First-principles data

the reaction Ru(Me-amd)2(CO)2* → Ru(CH3NC(CH3)NCH2)(Me-amd)(CO)2* + H* on Ru(0001), Me-amd: N,N'-dimethylacetamidinate by harmonic transition-state theory on RPBE//rev-vdW-DF2 -> log10 of the forward rate constant in s⁻¹ (200 °C) 8.0, log10 of the forward rate constant in s⁻¹ (300 °C) 9.0, log10 of the forward rate constant in s⁻¹ (400 °C) 9.7, log10 of the backward rate constant in s⁻¹ (300 °C, per site at unit coverages) 0.7, log10 of the reaction probability per collision from the gas (300 °C) -13.3